Formula & Space group & Functional & Remark & Result \\
\hline
K2AsBr5 & #5 & r2SCAN meta-GGA & doubtful & hole conductivity effective mass (directional harmonic mean) 1.807 m0 \\
calcium hafnium tin oxide Ca$_{2}$HfSnO$_{6}$ & C2/m, #12 & DFT-LDA & doubtful & hole conductivity effective mass (directional harmonic mean) 2.397 m0 \\
Ag2PbSnS2Se2 & C2 & TPSS & - & hole conductivity effective mass (directional harmonic mean) 0.522 m0 \\
magnesium aluminum tin arsenide MgAl$_{2}$SnAs$_{4}$ & I$\bar{4}$2m, #121 & r2SCAN+D3(BJ) & - & hole conductivity effective mass (directional harmonic mean) 0.252 m0 \\
barium thallium niobium oxide Ba$_{2}$TlNbO$_{6}$ & Fm$\bar{3}$m, #225 & SCAN & doubtful & hole conductivity effective mass (directional harmonic mean) 0.656 m0 \\
Cd3STeSe & #8 & r2SCAN meta-GGA & - & hole conductivity effective mass (directional harmonic mean) 0.253 m0; isotropic shear modulus μ (Hill approximation) 15.22 GPa; Hill Young's modulus E$_{H}$ 41.39 GPa; max. Γ phonon freq. (computed cell) 265.6 cm-1; energy relative to the composition-weighted average of Cd$_{3}$STe$_{2}$ and Cd$_{3}$SSe$_{2}$ in their P3m1 forms 4.258 meV per atom; ν (Hill average) 0.359 \\
MgK$_{2}$SiTe$_{4}$ & I$\bar{4}$, #82 & DFT (PBEsol) & doubtful & hole conductivity effective mass (directional harmonic mean) 0.859 m0 \\
SrAlInSnO6 & R3 & HLE17 & doubtful & hole conductivity effective mass (directional harmonic mean) 3.005 m0 \\
ordered MgS$_{0.25}$Te$_{0.5}$Se$_{0.25}$ & Pm, #6 & vdW-DF-C09 & doubtful & hole conductivity effective mass (directional harmonic mean) 0.451 m0 \\
yttrium aluminum arsenide Y$_{3}$AlAs$_{4}$ & R3m, #160 & WC & - & hole conductivity effective mass (directional harmonic mean) 1.423 m0 \\
Na2AuBr & Fm-3m & PBEsol+SOC & - & hole conductivity effective mass (directional harmonic mean) 0.297 m0 \\
AgZnInS3 & Cm & optB88-vdW+U & doubtful & hole conductivity effective mass (directional harmonic mean) 1.107 m0 \\